Calculated properties

- AgReO4 (silver perrhenate) (space group I41/a): r²SCAN silver 4d occupation number per atom 9.9, mean energy of the filled silver 4d states measured from the valence band edge -0.79 eV, rhenium 5d occupation number per atom 3.9, mean energy of the filled rhenium 5d states measured from the valence band edge -5.46 eV, oxygen 2p occupation number per atom 4.7, mean energy of the filled oxygen 2p states measured from the valence band edge -3.38 eV
- CsTl2NpCl8 (space group P-1): HSE06 theoretical E_gap 0.57 eV